{"compound": "Fe5O8", "space_group": "Cc, No. 9", "method": "r²SCAN+U", "heat of formation [eV atom⁻¹]": -1.6}
{"compound": "ZnIn2SnN4", "space_group": "Cmc2_1, No. 36", "method": "DFT (r2SCAN)", "heat of formation [eV atom⁻¹]": -0.1}
{"compound": "CsIn2SbAs", "space_group": "Pmmn, No. 59", "method": "r²SCAN+rVV10", "heat of formation [eV atom⁻¹]": -0.4}
{"compound": "CuPS", "space_group": "Pnma, No. 62", "method": "DFT (r2SCAN)", "heat of formation [eV atom⁻¹]": -0.3}
{"compound": "LiHf2S4", "space_group": "Fd-3m, No. 227", "method": "r²SCAN+rVV10", "heat of formation [eV atom⁻¹]": -1.8}
{"compound": "TlCuO", "space_group": "I4/mmm, No. 139", "method": "r²SCAN+U", "heat of formation [eV atom⁻¹]": -0.6}
{"compound": "CaRe2Ge2", "space_group": "I4/mmm, No. 139", "method": "DFT (r2SCAN)", "heat of formation [eV atom⁻¹]": -0.1}
{"compound": "GeAs2", "space_group": "P-42_1m, No. 113", "method": "DFT (r2SCAN)", "heat of formation [eV atom⁻¹]": 0.0}
{"compound": "Ba2Pb", "space_group": "Fm-3m, No. 225", "measured": "Ba2Pb (Pnma): formation enthalpy = -201 kJ/mol", "method": "hybrid DFT (HSE06)", "heat of formation [eV atom⁻¹]": -0.6}
{"compound": "LiLa2NbO6", "space_group": "P21/c", "method": "DFT (r2SCAN)", "heat of formation [eV atom⁻¹]": -3.3}
{"compound": "ordered Mg0.5Zn0.5In2GeN4", "space_group": "Pc, No. 7", "method": "r²SCANh", "heat of formation [eV atom⁻¹]": -0.3}
{"compound": "ordered NaTa0.5Nb0.5O2", "space_group": "Pmma, No. 51", "method": "DFT (r2SCAN)", "heat of formation [eV atom⁻¹]": -2.5}
{"compound": "α-GeTe", "space_group": "R3m, No. 160", "measured": "formation enthalpy = -7.8 kcal/mol (298 K)", "method": "r²SCAN+rVV10", "heat of formation [eV atom⁻¹]": 0.0}
{"compound": "HfZrRuTe", "space_group": "P4/nmm, No. 129", "method": "DFT (r2SCAN)", "heat of formation [eV atom⁻¹]": -0.3}
{"compound": "Cu3Si", "space_group": "P6_3/mmc, No. 194", "measured": "Cu3Si (phase not stated): formation enthalpy = -13.6 kJ/mol", "method": "DFT (r2SCAN)", "heat of formation [eV atom⁻¹]": -0.1}
{"compound": "Nd2CuSbO7", "space_group": "Imma", "method": "r²SCAN+U", "heat of formation [eV atom⁻¹]": -2.4}
{"compound": "Ba6Sn2NBr", "space_group": "I4/m", "method": "DFT (r2SCAN)", "heat of formation [eV atom⁻¹]": -1.0}
{"compound": "CaGdTiTaO7", "space_group": "Imma, No. 74", "method": "DFT (r2SCAN)", "heat of formation [eV atom⁻¹]": -3.5}
{"compound": "Pb2Pt3O8", "space_group": "R-3m, No. 166", "method": "DFT (r2SCAN)", "heat of formation [eV atom⁻¹]": -0.8}
{"compound": "Lu3Cu6ScIn2O12", "space_group": "C2/m, No. 12", "method": "r²SCAN+U", "heat of formation [eV atom⁻¹]": -2.2}
{"compound": "Ni5Al6O14", "space_group": "C2/m, No. 12", "method": "DFT (r2SCAN)", "heat of formation [eV atom⁻¹]": -2.4}
{"compound": "CaCu3V4O12", "space_group": "R-3, No. 148", "method": "r²SCAN+U", "heat of formation [eV atom⁻¹]": -2.1}
{"compound": "Li2InO", "space_group": "P-3m1, No. 164", "method": "DFT (r2SCAN)", "heat of formation [eV atom⁻¹]": -1.4}
{"compound": "Ga8Sn3Te17", "space_group": "Pm, No. 6", "method": "r²SCAN+rVV10", "heat of formation [eV atom⁻¹]": -0.3}
{"compound": "KTl3Mn2Sn2Te8", "space_group": "P222, No. 16", "method": "r²SCAN+rVV10", "heat of formation [eV atom⁻¹]": -0.5}
{"compound": "CuGe2BP4", "space_group": "I-42m", "method": "HSE06+D3", "heat of formation [eV atom⁻¹]": -0.2}
{"compound": "Cs3Ge", "space_group": "P1, No. 1", "method": "DFT (r2SCAN)", "heat of formation [eV atom⁻¹]": -0.1}
{"compound": "AgInS2", "space_group": "R3m, No. 160", "method": "DFT (r2SCAN)", "heat of formation [eV atom⁻¹]": -0.5}
{"compound": "Ge2AsO6", "space_group": "P42/mnm", "method": "DFT (r2SCAN)", "heat of formation [eV atom⁻¹]": -1.5}
{"compound": "Zn2SiS4", "space_group": "I-4, No. 82", "method": "r²SCAN+rVV10", "heat of formation [eV atom⁻¹]": -0.9}
{"compound": "ZnGa3HfN5", "space_group": "R3m, No. 160", "method": "r²SCAN+rVV10", "heat of formation [eV atom⁻¹]": -0.9}
{"compound": "Y2ZrIr", "space_group": "Pnma, No. 62", "method": "DFT (r2SCAN)", "heat of formation [eV atom⁻¹]": -0.5}